Relaxed structures from a DFT study of the reaction Fe(CO)5 → Fe(CO)4* + CO (neutral ligand's displacement) on α-cristobalite SiO2(101) with 4.9 single silanols per nm²

They can include metastable forms and reference structures, such as a clean host or a free molecule. Learned potentials proposed many of the starting structures, and made any amorphous part.

A slab (C5FeH16O69Si32), relaxed in r2SCAN+rVV10 with the first 40 atoms held:
123
Lattice="12.8567 0 0 -2.0524 12.6918 0 0 0 27.5" pbc="T T F"
H 7.08 2.814 6
H 3.353 5.987 6
H -0.375 9.16 6
H 8.755 12.333 6
H 1.73 0.184 6.474
H 10.859 3.357 6.474
H 7.132 6.53 6.474
H 3.405 9.703 6.474
O 5.86 1.102 7.332
O 2.133 4.275 7.332
O 11.262 7.448 7.332
O 7.535 10.621 7.332
Si 6.589 2.542 7.355
Si 2.862 5.715 7.355
Si -0.866 8.888 7.355
Si 8.264 12.061 7.355
Si 2.254 0.295 7.843
O 9.267 0.518 7.773
Si 11.383 3.467 7.843
O 5.539 3.691 7.773
Si 7.656 6.64 7.843
O 1.812 6.864 7.773
Si 3.929 9.813 7.843
O 10.941 10.037 7.773
O 0 2.816 7.898
O 9.129 5.989 7.898
O 5.402 9.162 7.898
O 1.675 12.335 7.898
Si 5.232 0.017 8.345
O 2.383 1.84 8.29
Si 1.505 3.19 8.345
O 11.512 5.013 8.29
Si 10.634 6.363 8.345
O 7.785 8.186 8.29
Si 6.907 9.536 8.345
O 4.058 11.358 8.29
O 7.806 2.577 8.414
O 4.078 5.75 8.414
O 0.351 8.923 8.414
O 9.481 12.096 8.414
Si 9.105 1.718 8.853
O 10.406 2.675 8.863
Si 5.378 4.893 8.851
O 6.681 5.848 8.864
Si 1.651 8.066 8.854
O 2.954 9.021 8.863
Si 10.78 11.238 8.852
O -0.775 12.194 8.863
O 5.261 0.665 9.819
O 1.519 3.826 9.828
O 10.641 6.995 9.829
O 6.915 10.176 9.824
O 8.912 1.136 10.346
O 10.593 10.661 10.349
O 5.185 4.324 10.351
O 1.464 7.504 10.358
O 0.042 2.184 11.248
O 1.754 11.677 11.213
Si 4.581 0.407 11.251
Si 0.846 3.59 11.271
O 9.191 5.344 11.272
Si 9.976 6.762 11.277
O 5.494 8.5 11.265
Si 6.253 9.932 11.271
O 3.544 1.602 11.577
O -0.15 4.813 11.613
O 8.965 7.975 11.616
O 5.217 11.123 11.609
Si 9.382 1.338 11.884
Si 5.654 4.516 11.889
Si 1.937 7.713 11.896
Si 11.069 10.881 11.883
O 10.855 0.73 12.13
O 7.125 3.91 12.137
O 3.407 7.1 12.139
O -0.315 10.274 12.133
O -1.666 12.449 12.246
O 9.499 2.905 12.255
O 5.763 6.074 12.301
O 2.059 9.277 12.281
O 5.733 0.437 12.385
Si 12.395 1.125 12.376
O 2.007 3.583 12.4
Si 8.672 4.282 12.39
O 11.141 6.787 12.399
Si 4.952 7.467 12.399
O 7.425 9.981 12.384
Si 1.23 10.658 12.368
Si 3.33 2.716 12.733
Si 4.997 12.26 12.749
O 8.334 0.543 12.823
O 4.6 3.712 12.818
Si -0.388 5.937 12.758
O 0.879 6.937 12.839
Si 8.74 9.113 12.751
O 10.018 10.101 12.832
O -0.247 1.787 13.848
O 1.453 11.383 13.814
O 8.881 4.932 13.869
O 5.166 8.143 13.866
H 3.292 1.046 14.226
H 0.649 1.734 14.204
O 3.031 1.973 14.155
H 9.786 4.904 14.21
O -0.745 5.234 14.181
H 6.068 8.107 14.215
O 8.375 8.432 14.18
H 2.353 11.33 14.167
O 4.63 11.552 14.17
H -0.252 4.447 14.432
H 8.766 7.586 14.414
H 5.031 10.698 14.361
O 6.887 2.327 14.947
O 2.91 5.301 15.111
C 6.244 3.048 15.559
C 3.813 4.867 15.666
O 6.896 6.442 15.845
C 6.237 5.541 16.091
Fe 5.207 4.144 16.514
C 4.19 2.744 16.979
O 3.551 1.85 17.286
C 5.52 4.469 18.243
O 5.72 4.676 19.351

A slab (C5FeH16O69Si32), relaxed in r2SCAN+rVV10 with the first 40 atoms held:
123
Lattice="12.8567 0 0 -2.0524 12.6918 0 0 0 27.5" pbc="T T F"
H 7.08 2.814 6
H 3.353 5.987 6
H -0.375 9.16 6
H 8.755 12.333 6
H 1.73 0.184 6.474
H 10.859 3.357 6.474
H 7.132 6.53 6.474
H 3.405 9.703 6.474
O 5.86 1.102 7.332
O 2.133 4.275 7.332
O 11.262 7.448 7.332
O 7.535 10.621 7.332
Si 6.589 2.542 7.355
Si 2.862 5.715 7.355
Si -0.866 8.888 7.355
Si 8.264 12.061 7.355
Si 2.254 0.295 7.843
O 9.267 0.518 7.773
Si 11.383 3.467 7.843
O 5.539 3.691 7.773
Si 7.656 6.64 7.843
O 1.812 6.864 7.773
Si 3.929 9.813 7.843
O 10.941 10.037 7.773
O 0 2.816 7.898
O 9.129 5.989 7.898
O 5.402 9.162 7.898
O 1.675 12.335 7.898
Si 5.232 0.017 8.345
O 2.383 1.84 8.29
Si 1.505 3.19 8.345
O 11.512 5.013 8.29
Si 10.634 6.363 8.345
O 7.785 8.186 8.29
Si 6.907 9.536 8.345
O 4.058 11.358 8.29
O 7.806 2.577 8.414
O 4.078 5.75 8.414
O 0.351 8.923 8.414
O 9.481 12.096 8.414
Si 9.107 1.718 8.851
O 10.405 2.678 8.863
Si 5.378 4.893 8.856
O 6.68 5.848 8.863
Si 1.65 8.064 8.854
O 2.952 9.021 8.863
Si 10.779 11.238 8.852
O -0.774 12.192 8.864
O 5.234 0.645 9.836
O 1.519 3.853 9.81
O 10.652 7.012 9.821
O 6.929 10.177 9.823
O 8.935 1.124 10.343
O 10.571 10.666 10.348
O 5.201 4.328 10.362
O 1.458 7.489 10.352
O 0.061 2.192 11.224
Si 0.832 3.615 11.243
O 9.145 5.399 11.239
O 5.432 8.549 11.239
Si 4.574 0.43 11.292
Si 9.963 6.797 11.258
Si 6.239 9.955 11.257
O 1.724 11.713 11.295
O 3.576 1.656 11.629
O -0.195 4.819 11.565
O 8.966 8.024 11.58
O 5.239 11.182 11.572
Si 9.398 1.38 11.876
Si 5.653 4.56 11.903
Si 1.912 7.708 11.893
Si 11.045 10.89 11.881
O -0.352 10.256 12.118
O 10.866 0.789 12.174
O 9.498 2.96 12.179
O 7.118 3.952 12.194
O 3.386 7.107 12.157
O -1.676 12.458 12.235
O 5.767 6.131 12.259
O 2.025 9.274 12.261
O 5.74 0.442 12.418
Si 12.423 1.154 12.378
O 2 3.662 12.358
Si 8.674 4.33 12.368
O 11.116 6.798 12.394
Si 4.929 7.504 12.381
O 7.386 9.973 12.398
Si 1.185 10.647 12.4
Si 3.31 2.801 12.748
Si -0.42 5.924 12.731
Si 8.72 9.126 12.743
Si 5.029 12.284 12.743
O 8.332 0.616 12.826
O 4.593 3.782 12.849
O 0.853 6.916 12.831
O 9.98 10.134 12.839
O -0.154 1.841 13.827
O 8.955 4.967 13.844
O 5.163 8.2 13.838
O 1.332 11.281 13.886
H 0.767 1.812 14.131
H 9.882 4.946 14.127
O -0.78 5.175 14.132
O 2.886 2.145 14.173
H 6.061 8.129 14.192
O 8.374 8.39 14.154
H 5.034 10.608 14.229
O 4.773 11.534 14.165
H -0.415 4.295 14.282
H 8.81 7.554 14.347
H 2.218 11.376 14.252
H 3.428 1.448 14.559
O 9.889 2.301 15.111
O 6.337 4.565 15.497
O 4.897 0.699 15.628
C 8.882 2.202 15.643
C 6.742 3.578 15.896
C 5.867 1.223 15.959
Fe 7.343 2.007 16.536
C 7.92 0.39 17.051
O 6.229 12.046 17.359
C 7.34 2.626 18.213
O 7.329 3.016 19.288

A slab (C5FeH16O69Si32), relaxed in r2SCAN+rVV10 with the first 40 atoms held:
123
Lattice="12.8567 0 0 -2.0524 12.6918 0 0 0 27.5" pbc="T T F"
H 7.08 2.814 6
H 3.353 5.987 6
H -0.375 9.16 6
H 8.755 12.333 6
H 1.73 0.184 6.474
H 10.859 3.357 6.474
H 7.132 6.53 6.474
H 3.405 9.703 6.474
O 5.86 1.102 7.332
O 2.133 4.275 7.332
O 11.262 7.448 7.332
O 7.535 10.621 7.332
Si 6.589 2.542 7.355
Si 2.862 5.715 7.355
Si -0.866 8.888 7.355
Si 8.264 12.061 7.355
Si 2.254 0.295 7.843
O 9.267 0.518 7.773
Si 11.383 3.467 7.843
O 5.539 3.691 7.773
Si 7.656 6.64 7.843
O 1.812 6.864 7.773
Si 3.929 9.813 7.843
O 10.941 10.037 7.773
O 0 2.816 7.898
O 9.129 5.989 7.898
O 5.402 9.162 7.898
O 1.675 12.335 7.898
Si 5.232 0.017 8.345
O 2.383 1.84 8.29
Si 1.505 3.19 8.345
O 11.512 5.013 8.29
Si 10.634 6.363 8.345
O 7.785 8.186 8.29
Si 6.907 9.536 8.345
O 4.058 11.358 8.29
O 7.806 2.577 8.414
O 4.078 5.75 8.414
O 0.351 8.923 8.414
O 9.481 12.096 8.414
Si 5.375 4.894 8.848
Si 10.782 11.239 8.85
Si 9.103 1.719 8.856
O 10.407 2.673 8.864
O 6.682 5.843 8.866
Si 1.651 8.066 8.851
O 2.955 9.019 8.863
O -0.774 12.194 8.863
O 5.277 0.669 9.816
O 1.515 3.825 9.829
O 10.66 6.969 9.84
O 6.936 10.152 9.837
O 5.139 4.337 10.345
O 10.604 10.662 10.349
O 8.897 1.155 10.356
O 1.455 7.503 10.35
Si 4.615 0.376 11.25
O 1.804 11.639 11.186
O 0.068 2.169 11.258
Si 0.867 3.578 11.285
O 9.216 5.315 11.307
Si 10.024 6.719 11.297
O 5.546 8.43 11.257
Si 6.296 9.866 11.287
O 3.565 1.549 11.598
O 9.006 7.937 11.622
O 5.254 11.045 11.645
O -0.13 4.791 11.652
Si 9.386 1.315 11.894
Si 5.659 4.47 11.868
Si 1.965 7.695 11.876
Si -1.746 10.885 11.87
O 7.13 3.833 12.001
O 10.865 0.698 12.076
O 3.432 7.052 12.062
O -0.275 10.267 12.104
O 9.488 2.867 12.334
O 5.792 6.015 12.346
O 2.109 9.256 12.274
Si 1.274 10.633 12.348
O -1.641 12.447 12.25
O 5.775 0.388 12.374
Si 12.393 1.112 12.371
O 2.046 3.551 12.391
Si 8.646 4.241 12.386
O 11.18 6.737 12.422
Si 4.967 7.407 12.379
O 7.462 9.881 12.412
Si 3.353 2.674 12.743
O 8.366 0.481 12.831
O 4.633 3.661 12.819
Si -0.325 5.92 12.807
O 0.921 6.944 12.842
Si 8.823 9.078 12.753
O 10.072 10.097 12.833
Si 5.026 12.203 12.76
O 5.122 8.112 13.845
O 1.482 11.367 13.792
O 12.507 1.755 13.855
O 8.796 4.836 13.891
H 8.629 5.772 14.043
H 2.382 11.332 14.148
H 3.238 0.999 14.218
H 0.532 1.942 14.198
O 3.07 1.949 14.174
O 8.621 8.32 14.184
O 4.651 11.502 14.184
O -0.439 5.276 14.283
H 5.926 7.909 14.335
H 4.983 10.61 14.327
H 11.746 4.604 14.426
O 6.775 2.249 14.944
H 9.193 8.568 14.914
O 2.946 5.38 15.042
C 6.157 2.99 15.557
C 3.802 4.896 15.627
O 6.853 6.398 15.771
C 6.201 5.498 16.055
Fe 5.158 4.131 16.504
C 4.081 2.777 16.987
O 3.405 1.919 17.31
C 5.495 4.452 18.229
O 5.712 4.663 19.332

A slab (C5FeH16O69Si32), relaxed in r2SCAN+rVV10 with the first 40 atoms held:
123
Lattice="12.8567 0 0 -2.0524 12.6918 0 0 0 27.5" pbc="T T F"
H 7.08 2.814 6
H 3.353 5.987 6
H -0.375 9.16 6
H 8.755 12.333 6
H 1.73 0.184 6.474
H 10.859 3.357 6.474
H 7.132 6.53 6.474
H 3.405 9.703 6.474
O 5.86 1.102 7.332
O 2.133 4.275 7.332
O 11.262 7.448 7.332
O 7.535 10.621 7.332
Si 6.589 2.542 7.355
Si 2.862 5.715 7.355
Si -0.866 8.888 7.355
Si 8.264 12.061 7.355
Si 2.254 0.294 7.843
O 9.266 0.518 7.774
Si 11.383 3.467 7.843
O 5.539 3.691 7.774
Si 7.656 6.64 7.843
O 1.812 6.864 7.774
Si 3.929 9.813 7.843
O 10.942 10.037 7.774
O 0 2.816 7.898
O 9.129 5.989 7.898
O 5.402 9.162 7.898
O 1.675 12.335 7.898
Si 5.232 0.017 8.345
O 2.383 1.84 8.29
Si 1.505 3.19 8.345
O 11.512 5.013 8.29
Si 10.634 6.363 8.345
O 7.785 8.186 8.29
Si 6.907 9.536 8.345
O 4.058 11.358 8.29
O 7.806 2.577 8.414
O 4.078 5.75 8.414
O 0.351 8.923 8.414
O 9.48 12.096 8.414
Si 9.106 1.72 8.852
O 10.408 2.674 8.865
Si 5.379 4.894 8.853
O 6.681 5.848 8.863
Si 1.651 8.065 8.851
O 2.952 9.021 8.863
Si 10.779 11.237 8.853
O -0.776 12.194 8.864
O 5.24 0.649 9.832
O 1.514 3.819 9.831
O 10.646 7.006 9.823
O 6.94 10.187 9.817
O 1.465 7.478 10.345
O 10.583 10.653 10.346
O 8.911 1.155 10.354
O 5.194 4.333 10.357
O 5.477 8.51 11.205
Si 6.259 9.928 11.249
Si 4.574 0.42 11.282
O 0.068 2.163 11.275
Si 0.85 3.582 11.279
O 9.234 5.319 11.256
Si 9.987 6.755 11.269
O 1.715 11.709 11.269
O 3.589 1.65 11.63
O -0.163 4.794 11.618
O 8.944 7.939 11.609
O 5.227 11.125 11.575
Si 9.384 1.343 11.89
Si 5.675 4.55 11.889
Si 1.944 7.7 11.876
Si 11.059 10.847 11.883
O 10.855 0.733 12.131
O 7.142 3.93 12.133
O 3.418 7.094 12.126
O -0.327 10.235 12.12
O 2.067 9.27 12.228
O 9.497 2.899 12.308
O 5.802 6.115 12.269
O -1.682 12.413 12.261
O 5.741 0.411 12.405
Si 12.402 1.1 12.39
O 2.012 3.609 12.404
Si 8.688 4.294 12.394
O 11.158 6.804 12.382
Si 4.961 7.488 12.36
O 7.411 9.95 12.383
Si 1.212 10.632 12.38
Si 8.725 9.077 12.748
Si 5.011 12.234 12.736
O 8.332 0.541 12.823
Si 3.352 2.782 12.768
O 4.617 3.784 12.839
Si -0.385 5.935 12.751
O 0.896 6.92 12.829
O 10.012 10.049 12.821
O 5.181 8.213 13.807
O -0.251 1.75 13.871
O 8.896 4.983 13.857
O 1.41 11.259 13.866
H 0.644 1.694 14.231
O 3.011 2.113 14.21
H 9.793 4.937 14.216
O -0.749 5.255 14.181
H 6.081 8.162 14.16
O 8.356 8.368 14.167
H 4.959 10.55 14.211
H 2.31 11.246 14.215
O 4.718 11.484 14.155
H 8.739 7.503 14.345
H -0.356 4.408 14.412
H 3.639 1.489 14.582
O 8.597 11.841 14.919
O 6.569 1.998 15.185
C 7.943 12.54 15.543
C 7.502 1.593 15.713
O 10.552 3.251 15.822
C 9.921 2.335 16.081
Fe 8.938 0.908 16.518
C 5.923 12.161 16.985
O 5.318 11.243 17.285
C 9.281 1.225 18.243
O 9.501 1.43 19.347

A slab (C4FeH16O68Si32), relaxed in r2SCAN+rVV10 with the first 40 atoms held:
121
Lattice="12.8567 0 0 -2.0524 12.6918 0 0 0 27.5" pbc="T T F"
H 7.08 2.814 6
H 3.353 5.987 6
H -0.375 9.16 6
H 8.755 12.333 6
H 1.73 0.184 6.474
H 10.859 3.357 6.474
H 7.132 6.53 6.474
H 3.405 9.703 6.474
O 5.86 1.102 7.332
O 2.133 4.275 7.332
O 11.262 7.448 7.332
O 7.535 10.621 7.332
Si 6.589 2.542 7.355
Si 2.862 5.715 7.355
Si -0.866 8.888 7.355
Si 8.264 12.061 7.355
Si 2.254 0.295 7.843
O 9.267 0.518 7.773
Si 11.383 3.467 7.843
O 5.539 3.691 7.773
Si 7.656 6.64 7.843
O 1.812 6.864 7.773
Si 3.929 9.813 7.843
O 10.941 10.037 7.773
O 0 2.816 7.898
O 9.129 5.989 7.898
O 5.402 9.162 7.898
O 1.675 12.335 7.898
Si 5.232 0.017 8.345
O 2.383 1.84 8.29
Si 1.505 3.19 8.345
O 11.512 5.013 8.29
Si 10.634 6.363 8.345
O 7.785 8.186 8.29
Si 6.907 9.536 8.345
O 4.058 11.358 8.29
O 7.806 2.577 8.414
O 4.078 5.75 8.414
O 0.351 8.923 8.414
O 9.481 12.096 8.414
Si 9.102 1.721 8.84
O 10.409 2.67 8.867
Si 5.38 4.895 8.856
O 6.682 5.849 8.862
Si 1.65 8.066 8.857
O 2.954 9.019 8.863
Si 10.775 11.237 8.853
O -0.774 12.188 8.865
O 5.268 0.612 9.848
O 1.535 3.782 9.848
O 10.661 7.006 9.823
O 6.958 10.186 9.815
O 8.855 1.137 10.32
O 10.528 10.678 10.347
O 5.212 4.35 10.369
O 1.457 7.515 10.365
O 9.289 5.273 11.227
O 5.517 8.459 11.17
Si 6.284 9.882 11.237
Si 4.604 0.372 11.298
O 0.133 2.111 11.326
Si 0.915 3.528 11.315
Si 10.023 6.717 11.272
O 1.712 11.681 11.283
O 3.642 1.619 11.633
O -0.101 4.738 11.649
O 8.966 7.882 11.639
O 5.223 11.058 11.568
Si 9.405 1.301 11.827
O 10.861 0.628 11.947
Si 5.714 4.545 11.9
Si 1.939 7.708 11.902
Si 11.037 10.819 11.877
O -0.349 10.177 12.002
O 7.189 3.933 12.119
O 3.425 7.111 12.103
O 9.544 2.848 12.258
O 5.805 6.105 12.321
O 2.032 9.264 12.329
O -1.693 12.365 12.343
O 5.765 0.317 12.438
Si 12.364 1.049 12.376
O 2.08 3.537 12.437
Si 8.748 4.251 12.37
O 11.195 6.746 12.384
Si 4.968 7.482 12.35
O 7.428 9.906 12.375
Si 1.157 10.62 12.386
Si 5.073 12.19 12.705
O 8.366 0.513 12.788
Si 3.433 2.727 12.802
Si -0.348 5.885 12.768
O 0.922 6.881 12.848
Si 8.733 9.029 12.762
O 10.013 10.01 12.835
O 4.685 3.75 12.854
O 12.416 1.774 13.828
O 8.984 4.924 13.833
O 5.16 8.279 13.769
O 1.304 11.233 13.875
H 4.871 10.413 14.082
O 5.011 11.373 14.14
H 1.014 12.134 14.053
O 3.235 1.983 14.223
H 9.893 4.903 14.165
O -0.719 5.193 14.194
H 6.033 8.202 14.181
O 8.346 8.35 14.188
H -0.266 4.374 14.421
H 8.747 7.503 14.411
H 11.971 1.313 14.548
H 3.971 1.957 14.845
O 10.363 0.028 15.228
C 7.225 12.426 15.485
O 5.488 1.374 15.936
C 6.315 0.568 15.951
Fe 5.565 12.048 16.028
C 5.224 10.418 16.713
O 5.029 9.397 17.195
C 5.997 12.626 17.607
O 8.338 0.32 18.647

A slab (C4FeH16O68Si32), relaxed in r2SCAN+rVV10 with the first 40 atoms held:
121
Lattice="12.8567 0 0 -2.0524 12.6918 0 0 0 27.5" pbc="T T F"
H 7.08 2.814 6
H 3.353 5.987 6
H -0.375 9.16 6
H 8.755 12.333 6
H 1.73 0.184 6.474
H 10.859 3.357 6.474
H 7.132 6.53 6.474
H 3.405 9.703 6.474
O 5.86 1.102 7.332
O 2.133 4.275 7.332
O 11.262 7.448 7.332
O 7.535 10.621 7.332
Si 6.589 2.542 7.355
Si 2.862 5.715 7.355
Si -0.866 8.888 7.355
Si 8.264 12.061 7.355
Si 2.254 0.295 7.843
O 9.267 0.518 7.773
Si 11.383 3.467 7.843
O 5.539 3.691 7.773
Si 7.656 6.64 7.843
O 1.812 6.864 7.773
Si 3.929 9.813 7.843
O 10.941 10.037 7.773
O 0 2.816 7.898
O 9.129 5.989 7.898
O 5.402 9.162 7.898
O 1.675 12.335 7.898
Si 5.232 0.017 8.345
O 2.383 1.84 8.29
Si 1.505 3.19 8.345
O 11.512 5.013 8.29
Si 10.634 6.363 8.345
O 7.785 8.186 8.29
Si 6.907 9.536 8.345
O 4.058 11.358 8.29
O 7.806 2.577 8.414
O 4.078 5.75 8.414
O 0.351 8.923 8.414
O 9.481 12.096 8.414
Si 9.103 1.721 8.839
O 10.41 2.67 8.867
Si 5.381 4.895 8.856
O 6.682 5.849 8.862
Si 1.65 8.066 8.858
O 2.954 9.02 8.863
Si 10.774 11.237 8.853
O -0.774 12.188 8.865
O 5.268 0.613 9.847
O 1.533 3.781 9.849
O 10.662 7.006 9.823
O 6.955 10.186 9.815
O 8.856 1.137 10.32
O 10.526 10.676 10.346
O 5.213 4.347 10.367
O 1.46 7.516 10.366
O 9.291 5.271 11.225
O 5.52 8.457 11.173
Si 6.285 9.88 11.24
Si 4.605 0.37 11.297
O 0.132 2.11 11.331
Si 0.915 3.526 11.317
Si 10.023 6.715 11.271
O 1.717 11.678 11.28
O 3.638 1.614 11.634
O 8.966 7.879 11.638
O 5.224 11.055 11.578
O -0.101 4.737 11.652
Si 9.407 1.301 11.826
O 10.862 0.625 11.945
Si 5.716 4.542 11.898
Si 1.942 7.708 11.904
Si 11.039 10.815 11.875
O -0.347 10.174 11.994
O 7.191 3.929 12.116
O 3.428 7.111 12.107
O 9.548 2.848 12.257
O 5.807 6.101 12.319
O 2.034 9.263 12.333
O -1.691 12.361 12.341
O 5.766 0.319 12.437
Si 12.365 1.044 12.377
O 2.08 3.535 12.438
Si 8.749 4.249 12.368
O 11.195 6.745 12.384
Si 4.971 7.479 12.353
O 7.432 9.906 12.375
Si 1.158 10.619 12.383
Si 5.073 12.193 12.708
O 8.368 0.515 12.786
Si 3.434 2.725 12.801
Si -0.347 5.885 12.769
O 0.923 6.88 12.848
Si 8.736 9.027 12.761
O 10.018 10.005 12.835
O 4.686 3.747 12.851
O 12.417 1.761 13.833
O 8.984 4.924 13.83
O 5.169 8.27 13.774
O 1.298 11.237 13.872
H 1.014 12.141 14.043
H 4.877 10.431 14.109
O 3.243 1.981 14.225
H 9.892 4.9 14.165
O -0.719 5.197 14.197
H 6.047 8.2 14.175
O 8.348 8.345 14.186
O 5.01 11.391 14.152
H -0.258 4.385 14.432
H 8.745 7.495 14.404
H 11.992 1.285 14.554
H 3.985 1.983 14.842
O 8.339 12.617 15.217
C 7.241 12.387 15.489
O 5.62 1.581 15.82
C 6.388 0.719 15.87
Fe 5.554 12.125 16.023
C 5.079 10.561 16.781
O 4.79 9.592 17.319
C 8.041 0.057 17.582
O 8.333 0.477 18.609

A slab (C4FeH16O68Si32), relaxed in r2SCAN+rVV10 with the first 40 atoms held:
121
Lattice="12.8567 0 0 -2.0524 12.6918 0 0 0 27.5" pbc="T T F"
H 7.08 2.814 6
H 3.353 5.987 6
H -0.375 9.16 6
H 8.755 12.333 6
H 1.73 0.184 6.474
H 10.859 3.357 6.474
H 7.132 6.53 6.474
H 3.405 9.703 6.474
O 5.86 1.102 7.332
O 2.133 4.275 7.332
O 11.262 7.448 7.332
O 7.535 10.621 7.332
Si 6.589 2.542 7.355
Si 2.862 5.715 7.355
Si -0.866 8.888 7.355
Si 8.264 12.061 7.355
Si 2.254 0.295 7.843
O 9.267 0.518 7.773
Si 11.383 3.467 7.843
O 5.539 3.691 7.773
Si 7.656 6.64 7.843
O 1.812 6.864 7.773
Si 3.929 9.813 7.843
O 10.941 10.037 7.773
O 0 2.816 7.898
O 9.129 5.989 7.898
O 5.402 9.162 7.898
O 1.675 12.335 7.898
Si 5.232 0.017 8.345
O 2.383 1.84 8.29
Si 1.505 3.19 8.345
O 11.512 5.013 8.29
Si 10.634 6.363 8.345
O 7.785 8.186 8.29
Si 6.907 9.536 8.345
O 4.058 11.358 8.29
O 7.806 2.577 8.414
O 4.078 5.75 8.414
O 0.351 8.923 8.414
O 9.481 12.096 8.414
Si 10.774 11.236 8.85
Si 9.107 1.72 8.851
O 10.408 2.676 8.864
Si 5.379 4.894 8.857
O 6.682 5.848 8.862
Si 1.649 8.066 8.855
O 2.953 9.02 8.864
O -0.774 12.187 8.866
O 5.246 0.621 9.845
O 1.529 3.819 9.83
O 10.658 7.002 9.823
O 6.952 10.182 9.817
O 10.524 10.652 10.332
O 8.926 1.151 10.353
O 5.192 4.352 10.367
O 1.453 7.51 10.36
O 0.114 2.119 11.244
O 9.231 5.305 11.228
O 5.495 8.477 11.185
Si 6.277 9.894 11.243
Si 4.589 0.382 11.299
Si 0.872 3.551 11.276
Si 9.995 6.732 11.264
O 1.716 11.679 11.288
O -0.161 4.745 11.618
O 8.959 7.921 11.609
O 5.232 11.084 11.57
O 3.616 1.615 11.652
Si 9.417 1.347 11.885
Si 5.671 4.548 11.906
Si 1.923 7.695 11.9
Si 11.036 10.817 11.858
O -0.357 10.158 11.998
O 10.886 0.736 12.123
O 7.144 3.936 12.127
O 3.409 7.108 12.115
O 9.507 2.902 12.298
O 5.781 6.109 12.321
O 2.016 9.25 12.335
O -1.666 12.374 12.258
O 5.767 0.356 12.417
Si 12.441 1.078 12.378
O 2.03 3.58 12.404
Si 8.691 4.293 12.384
O 11.161 6.756 12.385
Si 4.951 7.489 12.358
O 7.418 9.919 12.384
Si 1.147 10.614 12.371
Si 5.064 12.218 12.703
O 8.366 0.53 12.81
Si 3.365 2.75 12.784
O 4.62 3.764 12.845
Si -0.386 5.882 12.753
O 0.894 6.868 12.834
Si 8.73 9.045 12.756
O 10.004 10.038 12.832
O -0.189 1.748 13.843
O 8.915 5.007 13.831
O 5.15 8.28 13.78
O 1.264 11.368 13.8
H 4.909 10.435 14.097
O 4.919 11.405 14.132
H 0.705 1.682 14.206
O 3.018 2.069 14.217
H 9.805 4.935 14.202
O -0.749 5.187 14.178
H 6.024 8.192 14.187
O 8.363 8.332 14.169
H 8.711 7.448 14.332
H -0.32 4.354 14.399
H 3.578 1.351 14.53
H 1.277 10.869 14.623
O 6.454 2.296 15.092
C 6.576 1.196 15.404
Fe 4.695 12.217 16.033
C 3.26 11.192 16.261
O 2.316 10.539 16.403
C 6.368 11.663 16.403
O 7.432 11.318 16.656
C 6.577 0.122 17.654
O 6.464 0.512 18.726

A slab (C4FeH16O68Si32), relaxed in r2SCAN+rVV10 with the first 40 atoms held:
121
Lattice="12.8567 0 0 -2.0524 12.6918 0 0 0 27.5" pbc="T T F"
H 7.08 2.814 6
H 3.353 5.987 6
H -0.375 9.16 6
H 8.755 12.333 6
H 1.73 0.184 6.474
H 10.859 3.357 6.474
H 7.132 6.53 6.474
H 3.405 9.703 6.474
O 5.86 1.102 7.332
O 2.133 4.275 7.332
O 11.262 7.448 7.332
O 7.535 10.621 7.332
Si 6.589 2.542 7.355
Si 2.862 5.715 7.355
Si -0.866 8.888 7.355
Si 8.264 12.061 7.355
Si 2.254 0.294 7.843
O 9.266 0.518 7.774
Si 11.383 3.467 7.843
O 5.539 3.691 7.774
Si 7.656 6.64 7.843
O 1.812 6.864 7.774
Si 3.929 9.813 7.843
O 10.942 10.037 7.774
O 0 2.816 7.898
O 9.129 5.989 7.898
O 5.402 9.162 7.898
O 1.675 12.335 7.898
Si 5.232 0.017 8.345
O 2.383 1.84 8.29
Si 1.505 3.19 8.345
O 11.512 5.013 8.29
Si 10.634 6.363 8.345
O 7.785 8.186 8.29
Si 6.907 9.536 8.345
O 4.058 11.358 8.29
O 7.806 2.577 8.414
O 4.078 5.75 8.414
O 0.351 8.923 8.414
O 9.48 12.096 8.414
Si 5.38 4.893 8.849
Si 9.101 1.717 8.851
O 10.407 2.669 8.865
O 6.68 5.851 8.863
Si 1.651 8.062 8.851
O 2.949 9.024 8.865
Si 10.781 11.241 8.85
O -0.772 12.193 8.865
O 5.237 0.664 9.824
O 1.541 3.814 9.832
O 10.639 7.002 9.828
O 6.937 10.186 9.82
O 8.87 1.123 10.334
O 5.207 4.315 10.345
O 1.47 7.461 10.34
O 10.599 10.683 10.355
O 5.468 8.529 11.22
Si 4.605 0.464 11.288
O 0.058 2.193 11.267
Si 0.881 3.587 11.284
O 9.251 5.341 11.304
Si 10.011 6.77 11.297
Si 6.268 9.935 11.26
O 1.783 11.727 11.316
O 3.595 1.666 11.641
O -0.116 4.815 11.603
O 5.251 11.144 11.598
O 9.001 7.98 11.653
Si 9.404 1.314 11.851
Si 5.721 4.546 11.864
Si 1.971 7.668 11.866
Si 11.083 10.898 11.884
O 10.872 0.663 11.999
O 7.176 3.898 12.102
O 3.445 7.066 12.106
O -0.299 10.273 12.108
O 9.55 2.876 12.218
O 5.855 6.115 12.216
O 2.088 9.248 12.197
Si 1.25 10.608 12.347
O -1.645 12.457 12.292
O 5.793 0.484 12.384
Si 12.381 1.12 12.355
O 2.033 3.59 12.418
Si 8.723 4.255 12.394
O 11.201 6.805 12.392
Si 4.987 7.467 12.353
O 7.422 9.938 12.391
Si 5.032 12.271 12.74
O 8.383 0.537 12.844
Si 3.394 2.802 12.789
O 4.656 3.812 12.832
Si -0.352 5.926 12.76
O 0.926 6.92 12.845
Si 8.766 9.125 12.78
O 10.037 10.128 12.84
O 12.51 1.845 13.803
O 5.198 8.145 13.819
O 8.894 4.837 13.894
O 1.494 11.18 13.88
H 2.415 11.394 14.108
O 4.608 11.556 14.146
O 3.195 2.128 14.249
H 9.793 4.945 14.227
O -0.689 5.201 14.174
H 6.069 8.031 14.221
O 8.445 8.499 14.239
H -0.299 4.334 14.331
H 5.021 10.714 14.364
H -0.095 1.296 14.553
H 9.193 8.175 14.753
H 3.937 2.153 14.855
O 11.206 8.33 15.284
C -0.782 9.097 15.296
O 2.377 7.96 15.542
C 1.667 8.854 15.52
Fe 0.514 10.239 15.525
C -0.691 11.55 15.584
O -1.485 12.378 15.646
C 1.099 10.714 17.115
O 1.383 10.944 18.206
